Computed values

amorphous InGaZnO4 (a-InGaZnO4), O atom (bonded to 2 In and 1 Ga; to 2 In, 1 Ga and 1 Zn without the defect; 3.55 Å from the defect) at an O vacancy holding one H (charge -1; as H on metal; the missing O was bonded to 2 In and 1 Zn; nearest metals In at 1.9 Å, Zn at 2.2 Å, In at 2.2 Å, Ga at 3.3 Å and Ga at 3.6 Å) / HSE06 on r²SCAN geometries (remark: such values missed their lab check; a learned potential made the glass; it may ionize in a larger cell; metals trap two of the electrons, and in HSE06 such forms are almost never as stable as charge +1; includes a lasting rearrangement of the glass) / ¹⁷O QCC (C_Q) 3.45 MHz
N_O in a-In2O3, mean over 5 sites with 4 In around the defect's anion, Fermi level at the conduction band minimum, against ½N2 and ½O2 / HSE06 hybrid DFT (remark: a learned potential made the glass; not checked against measurements, and a related check on crystals missed; a single hole may be bound too weakly) / formation energy in charge state 0 4.99 eV
amorphous In_2Ga_1Zn_1O_x / DD-PBE0 (remark: a learned potential made the glass; larger cells give narrower gaps) / computed electronic band gap, tail states included 3.19 eV
gaseous SiPh(OMe)⁻, doublet, anion of: methoxo(phenyl)silicon / ωB97X-D3(BJ) / Si(center)–C(ligand) distance 1.881 Å / distance between the silicon and oxygen atoms 1.738 Å / bond angle ∠(C–Si–O) 97 °
the gas-phase dissociative electron attachment e⁻ + TaO(NH2)3 → Ta(NH2)3⁻ + O / CCSD(T)//ωB97X-D3(BJ) (remark: not checked against measurements; spin-contaminated) / E_th (thermochemical, 0 K) 8.33 eV
NH3(ads) → NH2(ads) + H(ads) on Mo(110) at a PhEt precoverage of 1.7 nm⁻², 1.75 nm² cell, PhEt: ethylbenzene / RPBE//rev-vdW-DF2 (remark: the search may have missed a lower arrangement of the layer; the clean surface's cell may differ in width) / change in transition-state energy from the clean surface, with both energies relative to the gas 0.24 eV
AlHf (Cmcm, No. 63), aluminum self-interstitial, lowest-energy non-dumbbell interstitial found, in an open site / r²SCAN + dilute-defect thermodynamics (remark: not checked against measurements) / Arrhenius formation energy at 300 °C at exact stoichiometry 3.28 eV / effective defect formation energy E_f,eff from the local Arrhenius slope of concentration at 300 °C, off-stoichiometric with 0.2 at.% excess Al 2.61 eV / effective defect formation energy E_f,eff from the local Arrhenius slope of concentration at 300 °C, off-stoichiometric with 0.2 at.% excess Hf 3.95 eV
single-layer NbOBr2 with the NbOI2-type structure, in a form with no polar shift, on the polar form's lattice / r2SCAN meta-GGA (remark: not checked against measurements) / energy relative to the polar phase 48.17 meV per 8-atom cell
decomposition of adsorbed Si(CH3)2(CHCH2) to adsorbed Si(CH3)(CHCH2) and adsorbed CH3 on Al-terminated θ-CuAl2(001) / optB88-vdW//rev-vdW-DF2 (remark: the same calculation in rev-vdW-DF2 missed its lab check) / activation energy from the adsorbed reactant 1.06 eV
hydroxylated MgO(111), with 13.1 bridging OH per nm², cell's unreacted O-H bonds (6, held in place) around the step O-H* + HfCl4 → O-HfCl3* + HCl, cell covering 0.9 square nanometres / PBEsol Born charges (remark: not checked against measurements; rough, from few k-points) / total stretching-mode intensity I_IR before the reaction step (surface-normal field) 13 km/mol
a-SiO2 with an OH site density of 4.1 sites/nm², reaction O-H* + HfCl4 → O-HfCl3* + HCl at a full inhibitor layer of acetic acid (bound by AcOH + OH* → C2H3O2* + H2O; 3.4 per nm²), less one molecule per cell,, cell footprint 1.45 nm² / r²SCAN+rVV10 (remark: one patch of a glass that a learned potential made; the slab has a lower form) / reacting H-Cl distance at the transition state 1.36 Å / reacting Hf-O distance at the transition state 2.08 Å / reacting O-H distance at the transition state 1.53 Å / reacting Hf-Cl distance at the transition state 2.90 Å
decomposition of adsorbed Mo(N(CH3)2)(NH) to adsorbed Mo(NH) and N(CH3)2 on the (001) surface of β-Mo2N terminated by molybdenum and nitrogen / harmonic transition-state theory on rev-vdW-DF2 (remark: this method missed its lab check on barriers; the program warned about an electronic state) / 300 °C reverse rate constant per site at unit coverages, log10(k/s⁻¹) 7.9
single Sr adatom on a free-standing pristine 1T-HfSe2 monolayer / r²SCAN+rVV10 (remark: this method missed its lab check; may not be converged) / binding energy at the most stable site, relative to the free atom (positive = bound) 3.46 eV / transition-state energy relative to the isolated atom, for passage through the sheet 1.92 eV / lowest-energy-site energy with respect to bulk strontium -1.48 eV / formation energy of the pass-through transition state, referenced to bulk Sr 3.89 eV
gas-phase reaction Co(acac)(CO)2 + H2 → CoH(CO)2 + Hacac, acac: acetylacetonato / r²SCAN-D4//PBE0-D3(BJ) (remark: not checked against measurements; a ground state's spin is unsure) / ΔrH(298 K) 180.5 kJ mol⁻¹
Al/Co-terminated CoAl(110) with one Co atom 0.2 Å below the surface replaced by Si / BEEF-vdW on rescaled rev-vdW-DF2 geometries (remark: the same calculation in rev-vdW-DF2 missed its lab check on pure metals) / E_f(Si_Co) vs. solid Si and FM bulk Co 0.29 eV / impurity segregation energy, E(this site) − E(same site type 4.1 Å deep) -1.86 eV
the aqueous cleavage of the Si-O bond of Si(OH)3-OAl(OH)3⁻ (a cluster model of a silicate of Al) by OH⁻, 3 further explicit waters, etchant at 1 mol/L, associative path / PBE0-D3(BJ)/SMD//B3LYP-D4 (remark: this method missed its lab check; in ωB97M-V/SMD it lies below a neighboring minimum, so is no barrier from that side; continuum solvation is poor at so high a charge; includes the metal's uptake of water; the metal may hold too few waters; forms with a further bridge, which can be much lower, were left out) / Gibbs free energy change from the isolated reactants to the second transition state (hydrogen transfer) at 25 °C 69.9 kJ mol⁻¹ / free energy of the third transition state (Si-O bond breaking) with respect to the isolated reactants at 25 °C 77.2 kJ mol⁻¹
organosilica glass (SiCOH) with equimolar CH3 and Si (model composition Si22C22O33H66), reaction Si-O + HCl → Si-Cl + H-O of one molecule with one Si-O bond, representative scissile bond of 1.61 Å, attacked Si center bearing 3 O and 1 C, departing O 2-fold coordinated by Si with a bond angle of 149° / transition-state theory on r²SCAN+rVV10 (remark: not checked against measurements; the glass is a bond-switching model; may be several orders of magnitude too high; rough, as the saddle's unstable mode wasn't resolved; no tunnelling or back reaction) / log10 of the first-order rate constant in s⁻¹ at 25 °C for a molecule adjacent to the bond -19.2 / log10 of the reaction rate per bond in s⁻¹ at 25 °C, in equilibrium with the gas at 1 bar -19.3
Si (Fd-3m), interstitial Cl at the Frank partial of interstitial type, Burgers vector 1/3⟨111⟩, line along ⟨110⟩, fault plane (111), core structure: 5/7 ring, with every atom fourfold, one defect per 15.4 Å of line / HSE06 on r²SCAN geometries (remark: the same calculation in r2SCAN missed its lab check) / defect–dislocation binding energy at E_F = E_V + 0.19 eV, positive for attraction 2.16 eV / defect–dislocation binding energy at E_F = E_V + 0.8 eV, positive for attraction 2.16 eV
(0001) surface of β-Si3N4 with NH2 and NH coverages of 6.0 and 6.0 nm⁻², surface N atom (bonded to 2 H and Si; accepting an H bond from N; level with the surface's top heavy atom; one of 9 alike) / HSE06 ΔSCF on r²SCAN+rVV10 geometries (remark: its lab check passed, but had no case like this) / N 1s binding energy (referenced to the vacuum level, calibrated to one measured line) 402.16 eV / N 1s relative binding energy (substrate line set to zero) 1.73 eV
the gas-phase reaction AlH2 → AlH + H / PBE0-D3(BJ) (remark: not checked against measurements) / bond dissociation enthalpy (BDE) at 298 K 210.3 kJ mol⁻¹ / ΔS(298 K, 1 bar) for the reaction 89 J/(mol K)
gas-phase dissociation SiHEt2 → SiHEt + C2H5 / ωB97M-V//ωB97X-D3(BJ) (remark: not checked against measurements) / bond dissociation energy D_0 2.44 eV
amorphous HfO2 with 6.7 OH per nm², reaction O-H* + MoOF4 → O-MoOF3* + HF, 1.19 nm² cell / r²SCAN+rVV10 (remark: one patch of a glass that a learned potential made; the saddle covers only part of the step) / atoms-in-molecules (AIM) charge of the reacting Mo atom at the transition state 3.07 e / atoms-in-molecules (AIM) charge of the reacting F atom at the transition state -0.67 e
the aqueous cleavage of the Ge-H bond of Ge(SiH3)2(OH)-H (a cluster model of SiGe) by OH⁻, 3 further explicit waters, etchant at 1 mol/L, a second alternative to the lowest path found, direct path with no adduct / ωB97M-V/C-PCM//B3LYP-D4 (remark: this method missed its lab check; ωB97M-V's barriers for Ge and SiGe are far above those from measured etch rates) / free energy of activation ΔG_act (25 °C, max. rise from reactants or any prior minimum) 108.0 kJ mol⁻¹
gaseous TaCl4(dmp), name: tetrachloro(3-dimethylaminopropyl)tantalum / B2GP-PLYP-D3(BJ)//ωB97X-D3(BJ) (remark: not checked against measurements; the ion is at best metastable) / IE_ad 8.14 eV